{"formula": "5-fold site of α-AlF3(01-12)", "case": "ligand transfer F* + SnCl4 → Cl* + SnFCl3, which hands Cl to a top Al atom (originally bonded to 5 F), periodic surface cell, 1.92 nm² in area", "xc": "r²SCAN+rVV10", "remark": "the ligand ends on another atom", "Cl-Al distance in the product between the atoms that were meant to bond [Å]": 3.94}